Calculated properties

Within r²SCAN+rVV10, C2H6Hg (P21/c) (at 0.5 GPa) is found to have a mean electron effective mass of 0.81 electron masses.
Within GGA-PBEsol, Zr2Si5C7 (R3m) is found to have a mean electron effective mass of 0.30 electron masses.
Ge6SSeTe4 (P-3m1) was studied in revTPSS (remark: doubtful: the gap is so narrow that the bands may be inverted), where its mean electron effective mass equals 0.09 electron masses.
Within r²SCAN, cubic double perovskite ScPb2TaO6 (under 6 GPa) is found to have a mean electron effective mass of 0.28 electron masses.
Within GGA-PBEsol, CdAl4SbAs3Se (Pm) (+2.25% biaxial (100) strain at constant perpendicular cell length) is found to have a mean electron effective mass of 0.08 electron masses.
Within PBEsol+D3(BJ), BaSiTe3 (C2/m) (remark: doubtful) is found to have a mean electron effective mass of 0.75 electron masses.
Ge2Pb3ZnO6 (P4mm) was studied in TASK, where its mean electron effective mass equals 0.51 electron masses.
Cs2KHSe2O8 (C2/m) was studied in WC, where its mean electron effective mass equals 0.54 electron masses.